DFT-r2SCAN predicts that hexagonal Na<sub>2</sub>MgSn intermetallic (space group P6<sub>3</sub>/mmc, No. 194) has a shear modulus of 21 GPa and a Young's modulus of 50 GPa.
DFT-r2SCAN predicts that orthorhombic LiZn<sub>2</sub>AlS<sub>4</sub> (lithium zinc aluminum sulfide) (space group Pmn2<sub>1</sub>, No. 31) has a shear modulus of 30 GPa and a Young's modulus of 76 GPa.